Computed values

| Formula | Symmetry | Method | Average electron effective mass [m0] |
|---|---|---|---|
| BeCdHgS3 | P3m1 | mTASK | 0.23 |